formula & symmetry & theory & result \\
\hline
ZnGaAlF6 & P312 & r²SCAN & average QTAIM atomic volume of Zn 8.9 Å3; average QTAIM atomic volume of Ga 23.7 Å3; average QTAIM atomic volume of Al 3.0 Å3; average QTAIM atomic volume of F 15.1 Å3 \\
SnCu$_2$AgTe$_4$ & I-42m & r2SCAN+rVV10 & average QTAIM atomic volume of Ag 24.3 Å3; average QTAIM atomic volume of Cu 16.8 Å3; average QTAIM atomic volume of Sn 26.4 Å3; average QTAIM atomic volume of Te 36.3 Å3 \\
NpPbCs$_2$S$_4$ & P2/m & r2SCAN+rVV10 & average QTAIM atomic volume of Cs 36.8 Å3; average QTAIM atomic volume of Pb 25.2 Å3; average QTAIM atomic volume of Np 19.8 Å3; average QTAIM atomic volume of S 31.5 Å3 \\
Fr2AgAsS4 & P-1 & r2SCAN+rVV10 & average QTAIM atomic volume of Fr 41.5 Å3; average QTAIM atomic volume of Ag 22.2 Å3; average QTAIM atomic volume of As 14.3 Å3; average QTAIM atomic volume of S 31.4 Å3 \\
In12Ga2Sn5 & C2/m & r²SCAN & average QTAIM atomic volume of In 26.6 Å3; average QTAIM atomic volume of Ga 20.3 Å3; average QTAIM atomic volume of Sn 29.8 Å3 \\
LaMgB$_5$O$_{10}$ (lanthanum magnesium borate) & P2$_1$/c & r²SCAN & average QTAIM atomic volume of La 17.3 Å3; average QTAIM atomic volume of Mg 5.0 Å3; average QTAIM atomic volume of B 1.3 Å3; average QTAIM atomic volume of O 13.0 Å3 \\
Sn$_2$CoY$_8$ & C2/m & r²SCAN & average QTAIM atomic volume of Y 24.1 Å3; average QTAIM atomic volume of Co 35.0 Å3; average QTAIM atomic volume of Sn 44.5 Å3 \\
LaMgCuSi2 & I-4m2 & r²SCAN & average QTAIM atomic volume of La 22.3 Å3; average QTAIM atomic volume of Mg 5.8 Å3; average QTAIM atomic volume of Cu 17.3 Å3; average QTAIM atomic volume of Si 25.0 Å3 \\
Ba$_6$Sb$_2$AsSe & P2$_1$/c & r2SCAN+rVV10 & average QTAIM atomic volume of Ba 34.8 Å3; average QTAIM atomic volume of Sb 65.8 Å3; average QTAIM atomic volume of As 46.5 Å3; average QTAIM atomic volume of Se 43.1 Å3 \\
Ti$_2$Ge & P6$_3$/mmc & r²SCAN & average QTAIM atomic volume of Ti 12.2 Å3; average QTAIM atomic volume of Ge 22.5 Å3 \\
V3FeRh2 & Cmmm & r²SCAN & average QTAIM atomic volume of V 10.2 Å3; average QTAIM atomic volume of Fe 14.1 Å3; average QTAIM atomic volume of Rh 17.8 Å3 \\
SrCoP$_2$O$_8$ & C2/m & r2SCAN+U & average QTAIM atomic volume of Sr 17.3 Å3; average QTAIM atomic volume of Co 6.5 Å3; average QTAIM atomic volume of P 2.8 Å3; average QTAIM atomic volume of O 14.1 Å3 \\
V6CP2 & C2/m & r²SCAN & average QTAIM atomic volume of V 10.5 Å3; average QTAIM atomic volume of C 10.6 Å3; average QTAIM atomic volume of P 16.7 Å3 \\
Ni$_4$U$_3$Si$_4$ & Immm & r²SCAN & average QTAIM atomic volume of U 20.3 Å3; average QTAIM atomic volume of Ni 14.5 Å3; average QTAIM atomic volume of Si 15.9 Å3 \\
SnS$_2$O$_6$F$_2$ & P2$_1$/c & r2SCAN+rVV10 & average QTAIM atomic volume of Sn 21.8 Å3; average QTAIM atomic volume of S 3.6 Å3; average QTAIM atomic volume of O 15.7 Å3; average QTAIM atomic volume of F 15.7 Å3 \\
Sc2Pt3In & P-3m1 & r²SCAN & average QTAIM atomic volume of Sc 9.9 Å3; average QTAIM atomic volume of Pt 23.4 Å3; average QTAIM atomic volume of In 15.8 Å3 \\
Ga$_2$NiGeO$_6$ & C2/c & r2SCAN+U & average QTAIM atomic volume of Ni 8.7 Å3; average QTAIM atomic volume of Ga 8.5 Å3; average QTAIM atomic volume of Ge 6.1 Å3; average QTAIM atomic volume of O 12.0 Å3 \\
CeIn2GaCl6 & P21/c & r2SCAN+U & average QTAIM atomic volume of Ce 20.0 Å3; average QTAIM atomic volume of In 31.5 Å3; average QTAIM atomic volume of Ga 24.5 Å3; average QTAIM atomic volume of Cl 34.2 Å3 \\
ReCsOF$_6$ & P2$_1$/c & r²SCAN & average QTAIM atomic volume of Cs 36.1 Å3; average QTAIM atomic volume of Re 8.0 Å3; average QTAIM atomic volume of O 16.4 Å3; average QTAIM atomic volume of F 15.0 Å3 \\
Al$_2$Au$_2$MgLa & P-3m1 & r²SCAN & average QTAIM atomic volume of La 23.6 Å3; average QTAIM atomic volume of Mg 5.9 Å3; average QTAIM atomic volume of Au 35.7 Å3; average QTAIM atomic volume of Al 12.5 Å3 \\
LaMgAu2Ga2 & P-3m1 & r²SCAN & average QTAIM atomic volume of La 23.2 Å3; average QTAIM atomic volume of Mg 6.0 Å3; average QTAIM atomic volume of Au 28.7 Å3; average QTAIM atomic volume of Ga 18.9 Å3 \\
Cu$_6$La & Pnma & r²SCAN & average QTAIM atomic volume of La 19.9 Å3; average QTAIM atomic volume of Cu 14.1 Å3 \\
CoLiCsBr$_4$ & P2$_1$/m & r2SCAN+U+rVV10 & average QTAIM atomic volume of Cs 38.9 Å3; average QTAIM atomic volume of Li 4.1 Å3; average QTAIM atomic volume of Co 13.7 Å3; average QTAIM atomic volume of Br 39.5 Å3 \\
BiSn$_3$Rh$_4$Ba$_2$ & P-4m2 & r²SCAN & average QTAIM atomic volume of Ba 25.3 Å3; average QTAIM atomic volume of Rh 23.4 Å3; average QTAIM atomic volume of Sn 22.7 Å3; average QTAIM atomic volume of Bi 25.4 Å3 \\
Al$_3$CuPt$_4$ & I4/mmm & r²SCAN & average QTAIM atomic volume of Pt 21.6 Å3; average QTAIM atomic volume of Cu 10.9 Å3; average QTAIM atomic volume of Al 5.0 Å3 \\
Cu$_2$YSrO$_5$ & P4/mmm & r²SCAN & average QTAIM atomic volume of Sr 16.5 Å3; average QTAIM atomic volume of Y 11.8 Å3; average QTAIM atomic volume of Cu 8.8 Å3; average QTAIM atomic volume of O 12.2 Å3 \\
GaRuMg$_2$Sr & P4/mmm & r²SCAN & average QTAIM atomic volume of Sr 22.4 Å3; average QTAIM atomic volume of Mg 10.9 Å3; average QTAIM atomic volume of Ru 49.1 Å3; average QTAIM atomic volume of Ga 27.5 Å3 \\
YCa$_3$As$_3$ & P2$_1$3 & r²SCAN & average QTAIM atomic volume of Ca 14.3 Å3; average QTAIM atomic volume of Y 17.0 Å3; average QTAIM atomic volume of As 38.2 Å3 \\
Li3Cu2Ge2 & R-3m & r²SCAN & average QTAIM atomic volume of Li 3.4 Å3; average QTAIM atomic volume of Cu 17.5 Å3; average QTAIM atomic volume of Ge 24.6 Å3 \\
Pu$_2$UN$_4$ & Pbam & r²SCAN & average QTAIM atomic volume of U 15.3 Å3; average QTAIM atomic volume of Pu 17.9 Å3; average QTAIM atomic volume of N 13.0 Å3 \\
BaMgTl & P4/nmm & r²SCAN & average QTAIM atomic volume of Ba 34.1 Å3; average QTAIM atomic volume of Mg 11.3 Å3; average QTAIM atomic volume of Tl 57.2 Å3 \\
PaKRbCl$_6$ & P-31c & r2SCAN+rVV10 & average QTAIM atomic volume of Rb 28.8 Å3; average QTAIM atomic volume of K 21.8 Å3; average QTAIM atomic volume of Pa 19.6 Å3; average QTAIM atomic volume of Cl 37.1 Å3 \\